According to PBE+D3(BJ), a two-dimensional crystal of 1T-SnSe2 (space group P-3m1) (3 ML) has an ionization potential of 5.90 eV.
According to PBEsol, AgHfGe (space group I4/mmm) has a N(E) within ~0.4 eV of EF of 0.280 states/eV per atom.
According to MACE-MPA-0 (machine-learned potential), the (100) facet of monoclinic NbAlO4 (film 11.6 angstroms in thickness) has a surface energy per unit area of 1.41 J m⁻².
According to PBE, Ti2ZrN3 (space group I4/mmm) has a N(E) within ~0.4 eV of EF of 0.415 states/eV per atom.
According to revTPSS, selenium on the arsenic site in In3AsSb2 (space group P-3m1) (on 1 of 4 sublattice sites) (remark: doubtful) has a N(E) within ~0.4 eV of EF of 0.447 states/eV per atom.
According to PBEsol, the (010) facet of PtIrSi2 (space group Pmc21) (film 18.1 angstroms in thickness) has a surface energy per unit area of 2.41 J m⁻².
At the PBE level, TiNbMo2 (space group Imm2) shows a cell volume per atom of 16.4 Å³ per atom.
According to PBEsol, Al3Ga2InP6 (space group Cm) has a CBM effective mass of 0.38 mₑ.